Formula & Theory & Remark & Thermoelectric power (TEP) at 300 K [μV/K] \\
\hline
amorphous Ta51Cu27N22 & r²SCAN & a learned potential made the glass; not converged & -0.8 \\